Simulation summary

Compound  System  Functional  Ru-C distance in the transition state (breaking bond) [Å]  Magnitude of the transition state's imaginary frequency (rigid slab) [cm-1]  Net Bader charge on the adsorbate in the transition state [e]  Zero-point correction to the forward barrier [eV]
reaction Ru(acac)2(CO)2* → Ru(acac)2(CO)* + CO* on Al/Ru-terminated RuAl(110)  acac: acetylacetonate  rev-vdW-DF2  2.77  63  -1.72  0.05